First-principles data

compound; space group; method; V/N [Å^3/atom]
K2PdH5; P4/mmm; r2SCAN+rVV10; 16.1